diffusion of the interstitial F along the Σ5 (310)[001] symmetric tilt grain boundary in fluorite CoSi2
functional: GGA-PBEsol
remark: not checked against measurements; some host atoms leave their sites in the lowest form
segregation energy relative to the same defect in bulk CoSi2 (negative = favourable): -1.29 eV